Simulation summary

1. TaRh5Ga4 in P4/mmm, In substituting for Ga (site 2 of 2), 1 in 16: HSEsol average DOS within approximately ±0.4 eV of the Fermi level 0.282 states/eV per atom